| Crystal | Functional | Remark | Step-foot adsorption energy, E_ads = E(slab+atom) − E(slab) − E(atom) [eV] |
|---|---|---|---|
| Mo adatom at a close-packed step on Mo(110) with Ge at alternate step-edge sites | PBEsol | the same calculation in r2SCAN+rVV10 missed its lab check on metal adatoms; the adatom is metastable, as it's lower once it enters or rearranges the surface; the added element's arrangement is assumed | -6.307 |
| a single W adatom at a close-packed step of Cu(100) | r2SCAN+rVV10 | this method missed its lab check on metal adatoms; the adatom is metastable, as it's lower once it enters or rearranges the surface; functionals disagree on its spin | -4.313 |
| single Cu adatom at a type-A step edge (square microfacet) of Ru(0001) | PBEsol | the same calculation in r2SCAN+rVV10 missed its lab check on metal adatoms | -4.394 |
| a single Al adatom at a B step (with a triangular microfacet) of Co(0001) | r2SCAN+rVV10 | this method missed its lab check on metal adatoms | -4.520 |
| Ru/Ir(111) (single adatom, B step, triangular microfacet) | RPBE | the same calculation in r2SCAN+rVV10 missed its lab check on metal adatoms; functionals disagree on its spin | -5.176 |
| Ir/W(110), single adatom at a close-packed step | PBEsol | the same calculation in r2SCAN+rVV10 missed its lab check on metal adatoms | -8.743 |
| a single Ru adatom at a B step (with a triangular microfacet) of Rh(111) | PBEsol | the same calculation in r2SCAN+rVV10 missed its lab check on metal adatoms; the adatom is metastable, as it's lower once it enters or rearranges the surface; functionals disagree on its spin | -6.439 |
| Ni/Ni(111), single adatom at a B-type step | RPBE | the same calculation in r2SCAN+rVV10 missed its lab check on metal adatoms | -3.718 |
| Cu/Al(111) (single adatom, B step, triangular microfacet) | r2SCAN+rVV10 | this method missed its lab check on metal adatoms | -3.985 |
| Ir/Ta(110), single adatom at a close-packed step | r2SCAN+rVV10 | this method missed its lab check on metal adatoms; the program warned about an electronic state; the slab's magnetism may be an artefact | -8.968 |
| Mo/Pt(111) (single adatom, B step, triangular microfacet) | r2SCAN+rVV10 | this method missed its lab check on metal adatoms; the adatom is metastable, as it's lower once it enters or rearranges the surface; the slab's magnetism may be an artefact | -5.440 |